- Ni(NO3)2 [R-3]: r2SCAN+U average net Bader charge per Ni atom 1.44 e, average net Bader charge per N atom 0.93 e, average net Bader charge per O atom -0.55 e
- NaAlTeS [Cc, #9]: r2SCAN+rVV10 average net Bader charge per Na atom 0.86 e, average net Bader charge per Al atom 2.20 e, average net Bader charge per Te atom -1.45 e, average net Bader charge per S atom -1.61 e
- Y$_2$TiIr$_2$ [C2/c, #15]: r²SCAN average net Bader charge per Y atom 1.64 e, average net Bader charge per Ti atom 1.05 e, average net Bader charge per Ir atom -2.17 e
- SrMnOS [Cmc2$_1$, #36]: r²SCAN average net Bader charge per Sr atom 1.56 e, average net Bader charge per Mn atom 1.29 e, average net Bader charge per O atom -1.42 e, average net Bader charge per S atom -1.42 e
- FrGeF$_5$ [Imma, #74]: r²SCAN average net Bader charge per Fr atom 0.97 e, average net Bader charge per Ge atom 2.80 e, average net Bader charge per F atom -0.75 e
- HgCo$_2$S$_4$ [Fd$\bar{3}$m, #227]: r²SCAN average net Bader charge per Hg atom 0.54 e, average net Bader charge per Co atom 0.82 e, average net Bader charge per S atom -0.55 e
- Nb$_4$SnC$_2$Sb [P$\bar{6}$m2, #187]: r²SCAN average net Bader charge per Nb atom 1.31 e, average net Bader charge per Sn atom -0.68 e, average net Bader charge per C atom -1.89 e, average net Bader charge per Sb atom -0.79 e
- Au2(Se6)(AsF6)2 [P-1]: r2SCAN+rVV10 average net Bader charge per Au atom 0.22 e, average net Bader charge per As atom 3.26 e, average net Bader charge per Se atom 0.25 e, average net Bader charge per F atom -0.70 e